| compound | symmetry | method | compression modulus [GPa] |
|---|---|---|---|
| scandium oxysulfide | P-3m1 | PBEsol | 149 |
| AgCuSn | I4mm | PBEsol | 99 |